Compound & Space group & Theory & Calculated energy gap [eV] & measured \\
\hline
Ag1 Ba2 H6 Li1 & P4/mmm, #123 & HSE06 & 1.43 & - \\
Li2 O6 Ti1 W1 & R3, #146 & HSE06 & 4.48 & - \\
As1 P1 Pd1 & C2, #5 & HSE06 & 0.87 & As1 P1 Pd1 (phase not stated): band gap 0.45 eV (ceramic, thermal gap, from data above 550 K, resistivity vs temperature) \\
Bi2 O2 Se1 & I4/mmm, #139 & HSE06 & 1.10 & - \\